Simulation summary

Calculations on a surface Ga atom (bonded to 3 As, and to O of the adsorbate; 0.6 Å below the adsorbate-free surface's top heavy atom) beside intact adsorbed MeOH on clean In$_{0.5}$Ga$_{0.5}$As(110) surface (adsorbate coverage of 0.69 per nm²) with PBEsol ΔSCF on r2SCAN+rVV10 geometries (remark: its lab check passed, but had no case like this; the alloy is an ordered stand-in) yield a gallium 2p3/2 core-electron binding energy shift (ΔCEBE) from the same level in the substrate of 0.13 eV.